First-principles data

formula & symmetry & functional & remark & highest phonon wavenumber at q = 0 (without LO–TO splitting) [cm-1] \\
\hline
ScBiAl$_{2}$O$_{6}$ & R3 & MACE-MPA-0 (machine-learned potential) & without LO-TO splitting & 705 \\